gas-phase reaction Hf(CH3O)(MeCp)2(CH3) + C6H5OH → Hf(OC6H5)(MeCp)2(CH3) + CH3OH, second reactant: a molecular model of a phenolic hydroxyl; surface modeled: an oxidised carbon mask, or a resist by ωB97M-V//ωB97X-D3(BJ) → Eckart tunneling correction factor for the highest transition state at 100 °C 1, Eckart tunneling correction factor for the highest transition state at 200 °C 1, Eckart tunneling correction factor for the highest transition state at 300 °C 1, Eckart tunneling correction factor for the highest transition state at 400 °C 1